Computed values

1. Lu1 Nb1 O6 Sr2 (space group C2/m): PBEsol formation energy -3.22 eV per atom
2. Ba6 N6 O1 Re2 (space group R-3), +1.6% biaxial strain in the (0001) plane: PBEsol a 8.179 Å, c lattice constant 16.88 Å, mass density 6.603 g/cm³, average nearest-neighbor distance ⟨dNN⟩ 2.229 Å, shortest N–neighbor distance in the first coordination shell 1.813 Å, longest center-to-vertex distance in the N coordination polyhedron 1.813 Å
3. C1 Mo2 Sn2 (space group P6_3/mmc): BEEF-vdW average volume per atom 17.5 Å³ per atom
4. As1 Pd5 Sc1 (space group P4/mmm): MACE-MPA-0 (machine-learned potential) formation energy -0.71 eV per atom